{"formula": "amorphous HfO2 with 6.7 OH per 100 Å² of surface", "case": "reaction [C5H7O2]* + HfCp2Cl2 → Cl* + [C5H7O2]Hf(C5H5)2Cl* (HfCp2Cl2 = dichlorobis(cyclopentadienyl)hafnium) at a full inhibitor layer of acetylacetone (enol) (bound by Hacac + OH* → C5H7O2* + H2O; 3.3 per nm²), 1.19 nm² cell, gas at 10 Pa", "xc": "transition-state theory on optB88-vdW//r2SCAN+rVV10", "remark": "not checked against measurements; from a constrained structure, not a true saddle; one patch of a glass that a learned potential made; the product can fall back, so it assumes a further step that takes 1 s; with estimated vibrations", "log10 of the net rate per site in s⁻¹, ignoring competing reactions (150 °C)": -15.9, "log10 of the net rate per site in s⁻¹, ignoring competing reactions (250 °C)": -13.0, "log10 of the net rate per site in s⁻¹, ignoring competing reactions (350 °C)": -12.3}
{"formula": "gas-phase dissociative ionization e⁻ + InMeCl2 → InCl2 + CH3⁺ + 2 e⁻", "xc": "r2SCAN-D4//ωB97X-D3(BJ)", "remark": "not checked against measurements", "thermochemical threshold energy at 0 K [eV]": 12.55}
{"formula": "β-Ga2O3", "sg": "C2/m", "case": "In on Ga's site, octahedral Ga site, neutral, averaged over directions", "xc": "r2SCAN + T-matrix and Boltzmann transport", "remark": "this method missed its lab check", "lattice thermal conductivity at 300 K (1e17 defects/cm³) [W/(m K)]": 18.7, "lattice thermal conductivity at 300 K (1e18 defects/cm³) [W/(m K)]": 18.7, "lattice thermal conductivity at 300 K (1e19 defects/cm³) [W/(m K)]": 18.5, "lattice thermal conductivity at 300 K (1e20 defects/cm³) [W/(m K)]": 16.9, "lattice thermal conductivity at 300 K (1e21 defects/cm³) [W/(m K)]": 11.6}
{"formula": "near-interface oxygen vacancy in a-HfO2/a-In3GaZn2O8", "case": "0.5 Å into the amorphous In3GaZn2O8 from interface 1", "xc": "TASK", "remark": "one site in one model; shallow levels aren't counted; a lower structure may be missing", "stable charge with the Fermi level at the VBM of amorphous In3GaZn2O8 [e]": 2, "stable charge with the Fermi level at the CBM of amorphous In3GaZn2O8 [e]": 0.00}
{"formula": "hydroxylated wurtzite ZnO(10-10) with 3.0 terminal OH, 3.0 bridging OH and 3.0 H2O per nm², with CH4 adsorbed", "case": "coverage 0.75 per nm², intact", "xc": "rev-vdW-DF2//r2SCAN+rVV10", "remark": "not checked against measurements", "adsorption energy (negative if bound) [eV]": -0.16}
{"formula": "dissociative electron attachment to gas-phase W(C2H4)(CO)4 producing W(CO)4⁻ and C2H4", "xc": "B2GP-PLYP-D3(BJ)//ωB97X-D3(BJ)", "remark": "not checked against measurements", "thermochemical threshold energy at 0 K [eV]": -0.19}
{"formula": "amorphous In-Ga-Zn oxide (In:Ga:Zn = 1:2:1)", "case": "O atom (bonded to 1 In, 1 Ga and 2 Zn; 3.08 Å from the defect) at interstitial H (charge -1; as H on metal; nearest metals Zn at 1.6 Å, In at 1.9 Å, Ga at 2.8 Å, In at 2.9 Å and In at 2.9 Å)", "xc": "r2SCAN", "remark": "not checked against measurements; a learned potential made the glass; usually not the lowest form at this charge; without the cell's charged background, about 0.2 eV higher per unit of positive charge; with the core hole its sign may differ", "initial-state O 1s binding-energy shift (relative to its element's mean in the defect-free film) [eV]": 0.28, "initial-state O 1s binding-energy shift (relative to the same atom without the defect) [eV]": 0.19}
{"formula": "gas-phase reaction MoCpH(CO)3 + H2 → MoH2(CO)3 + CpH", "xc": "transition-state theory on ωB97M(2)//PBE0-D3(BJ)", "remark": "not checked against measurements; the saddle lies below the separated products; oxidative addition wasn't searched", "log10 of the rate per molecule in s⁻¹ under 100 Pa of the co-reactant (200 °C)": -28.6, "log10 of the rate per molecule in s⁻¹ under 100 Pa of the co-reactant (300 °C)": -21.9, "log10 of the rate per molecule in s⁻¹ under 100 Pa of the co-reactant (400 °C)": -17.3}
{"formula": "β-Si3N4", "sg": "P63/m", "case": "vacancy of N next to a vacancy of Si, charge -3, on the N site with 3 Si at 1.73 Å, atom: N with 2 Si at 1.61 to 1.62 Å, 1.9 Å from the defect", "xc": "PBEsol ΔSCF on r2SCAN geometries", "remark": "such values missed their lab check", "core-level N 1s binding-energy shift (relative to the same site in the perfect crystal) [eV]": -3.90, "core-level N 1s binding-energy shift (relative to the mean over N's sites in the perfect crystal) [eV]": -3.80}
{"formula": "Ru(0001) with 1 ML of H in fcc sites", "case": "N atom (in C8H25N4Ti, which has no bond to the surface; bonded to H, 2 C and Ti) of reacted Ti(NMe2)4 (turned into C8H25N4Ti (with H from the slab, with no bond to the surface)), coverage 0.99 per nm²", "xc": "r2SCAN on r2SCAN+rVV10 geometries", "remark": "other products may be lower", "Bader charge of N (ground state) [e]": -1.23}
{"formula": "gaseous GeMeI2", "case": "name: diiodo(methyl)germanium", "xc": "ωB97M-V without VV10//ωB97X-D3(BJ)", "remark": "not checked against measurements", "mean static electronic polarizability [Å³]": 18.1}
{"formula": "zircon-type hafnium orthosilicate", "case": "substitutional Al on the Si site (Al_Si)", "xc": "r2SCAN with HSE06 band edges + a polaron self-interaction correction", "remark": "such peaks were too low in GaN; this method missed its lab check on levels", "emission peak if radiative (electron capture at charge 0) [eV]": 4.84}
{"formula": "GaP (gallium(III) phosphide)", "case": "substitutional vanadium on the Ga site, neutral, 2 unpaired electrons", "xc": "PBEsol (partly with r2SCAN force constants) + T-matrix and Boltzmann transport", "remark": "the same calculation in r2SCAN missed its lab check; leaves out scattering by the defect's spin or reorientation; from a small supercell, whose images affect the defect strongly", "lattice thermal conductivity at 300 K (1e17 defects/cm³) [W/(m K)]": 96.8, "lattice thermal conductivity at 300 K (1e18 defects/cm³) [W/(m K)]": 96.0, "lattice thermal conductivity at 300 K (1e19 defects/cm³) [W/(m K)]": 88.5, "lattice thermal conductivity at 300 K (1e20 defects/cm³) [W/(m K)]": 57.1, "lattice thermal conductivity at 300 K (1e21 defects/cm³) [W/(m K)]": 24.5}
{"formula": "reactant complex of the gas-phase abstraction Al(CH3CH(CH3)O)(CH3)2 + CH3 → Al(CH3C(CH3)O)(CH3)2 + CH4", "case": "doublet", "xc": "ωB97M-V//ωB97X-D3(BJ)", "remark": "not checked against measurements", "enthalpy at 298 K relative to the separated reactants [kJ/mol]": -22.8}
{"formula": "Si(100)-(2×1):Cl with Cl–Si–Si–Cl dimers", "case": "C atom (in C6H10; bonded to 2 C, and to Si of the surface) of reacted 3-hexyne (turned into C6H10Cl (with Cl from the slab, on Si)), coverage 0.85 per nm²", "xc": "PBEsol ΔSCF on r2SCAN+rVV10 geometries", "remark": "not checked against measurements; other products may be lower", "core-level C 1s binding-energy shift (relative to C bonded to 2 C in gaseous hexyne) [eV]": -0.58}
{"formula": "quartz (silicon dioxide)", "sg": "P3221", "case": "substitutional F on the O site adjacent to substitutional Sn on the Si site (F_O–Sn_Si), charge +1, C1 symmetry, local vibrational mode: the only one, mainly a stretch of Si-F, in a phonon gap", "xc": "r2SCAN", "remark": "its lab check passed, but had no case like this; may lie within the host's longitudinal optical band", "isotope shift of the harmonic wavenumber (³⁰Si in place of ²⁸Si at a Si 1.59 Å from the defect's F) [cm-1]": -13.7}
{"formula": "attack of aqueous F⁻, accompanied by NH4⁺, on SiO2 (modeled by the Si(OH)F2-OSiH3 cluster) with rupture of the Si–O bond", "case": "3 further explicit waters, etchant at 1 mol/L, its parts already together, associative path", "xc": "LC-ωPBE-D3(BJ)/SMD//B3LYP-D4", "remark": "this method missed its lab check", "Gibbs energy of the reactant complex relative to the separated reactants (25 °C) [kJ/mol]": 10.5, "Gibbs energy of the first transition state relative to the separated reactants (Si-F forms, 25 °C) [kJ/mol]": 21.4, "Gibbs energy of the first intermediate relative to the separated reactants (adduct, 25 °C) [kJ/mol]": -8.4, "Gibbs energy of the second transition state relative to the separated reactants (Si-O forms, 25 °C) [kJ/mol]": 24.5, "Gibbs energy of the second intermediate relative to the separated reactants (adduct, 25 °C) [kJ/mol]": 16.4, "Gibbs energy of the third transition state relative to the separated reactants (3 H transfers, 25 °C) [kJ/mol]": 45.8}
{"formula": "amorphous InGaZnO4", "case": "O atom (bonded to 1 In and 2 Ga; 2.89 Å from the defect) at interstitial H (charge -1; as H on metal; nearest metals In at 1.9 Å, In at 2.0 Å, Ga at 3.2 Å, Ga at 3.3 Å and Ga at 3.4 Å)", "xc": "r2SCAN", "remark": "not checked against measurements; a learned potential made the glass; usually not the lowest form at this charge; includes a lasting rearrangement of the glass; without the cell's charged background, about 0.2 eV higher per unit of positive charge; with the core hole its sign may differ", "initial-state O 1s binding-energy shift (relative to its element's mean in the defect-free film) [eV]": 0.31, "initial-state O 1s binding-energy shift (relative to the same atom without the defect) [eV]": -0.18}
{"formula": "clean TiN(100) surface", "case": "reaction RuO4 → RuO4* (between the inhibitors) at a full inhibitor layer of benzotriazole (bound by benzotriazole → C6H4N3* + ½ H2; 5.0 per nm²), 1.78 nm² cell", "xc": "optB88-vdW//r2SCAN+rVV10", "remark": "not checked against measurements; the adsorbed precursor is ionized, so this holds only at about one per cell; the top may be a constrained point on the way into the layer", "activation barrier (from the adsorbed state) [eV]": 3.19}
{"formula": "Pt(111)/w-Zn0.67Mg0.33O(0001)/Pt(111) capacitor in short circuit", "case": "8 cation planes thick, ordered alloy with zigzag chains of the rarer cation, fcc Pt strained to fit the film, abrupt single-domain model", "xc": "r2SCAN+rVV10", "remark": "the same calculation in HSE06 missed its lab check", "electron barrier (interface that the polarization points away from) [eV]": 0.46, "electron barrier (interface that the polarization points toward) [eV]": 1.04, "hole barrier (interface that the polarization points away from) [eV]": 1.68, "hole barrier (interface that the polarization points toward) [eV]": 1.09}
{"formula": "an antiparallel bilayer of ZrSe2 sliding from AbC AcB to AbC BaC stacking", "case": "at +4% biaxial strain, sites lettered from the bottom, anions in capitals", "xc": "rev-vdW-DF2", "remark": "the same calculation in r2SCAN+rVV10 missed its lab check; sensitive to the choice of valence shells", "width of a shear domain wall (Frenkel-Kontorova model) [nm]": 4.17}
{"formula": "Cu2O (dicopper oxide)", "sg": "Pn-3m", "case": "H interstitial defect adjacent to a H interstitial defect (H_i–H_i), charge 0, C1 symmetry", "xc": "PBEsol at r2SCAN's lattice", "remark": "the structure may be metastable in r2SCAN; the defect has a further local mode, which wasn't calculated", "bond length H-O (at the defect) [Å]": 0.998, "mean distance from H to 2 Cu neighbours (for the defect's H nearest to Cu) [Å]": 1.584}
{"formula": "a-Si2N2O", "case": "one Ar atom, at one cell's lowest site, centred 2.67 Å from the nearest atom of the undisturbed glass, closest contact Ar to O 2.79 Å, at rest", "xc": "r2SCAN+rVV10", "remark": "a learned potential made the glass", "harmonic wavenumber of the guest with the glass held still (highest mode) [cm-1]": 160, "harmonic wavenumber of the guest with the glass held still (2nd highest mode) [cm-1]": 140, "harmonic wavenumber of the guest with the glass held still (3rd highest mode) [cm-1]": 100}
{"formula": "amorphous InZnO_x (In/Zn = 1/2)", "case": "O atom (bonded to 2 In and 2 Zn; 3.54 Å from the defect) at an O vacancy holding one H (charge -1; as H on metal; the missing O was bonded to 1 In and 3 Zn; nearest metals In at 1.9 Å, Zn at 1.9 Å, Zn at 2.3 Å, Zn at 2.4 Å and Zn at 3.6 Å)", "xc": "r2SCAN", "remark": "such values missed their lab check; a learned potential made the glass; it may ionize in a larger cell; metals trap two of the electrons, and in HSE06 such forms are almost never as stable as charge +1", "quadrupole coupling C_Q of ¹⁷O [MHz]": -1.66, "field-gradient asymmetry η": 0.14}